Computed values

HfO8V2W in Cmmm, orthorhombic, ferromagnetic / DFT-LDA / heat of formation: -2.89 eV atom⁻¹
O6PbSr2Ti in Amm2, orthorhombic / r2SCAN meta-GGA / mean atomic volume: 13.9 Å^3/atom
AlAs3B2 in P-3m1, trigonal / DFT-LDA / mean atomic volume: 16.3 Å^3/atom
Ge2NbSi8Zr in Amm2, orthorhombic / PW91 / calculated energy gap: 0.00 eV